tetragonal GePbCSn (P-4m2); DFT-PBEsol; E_f 0.80 eV/atom
FrAgCuPo2 (I-4m2); r2SCAN+D3(BJ)-ATM+SOC; E_f -0.26 eV/atom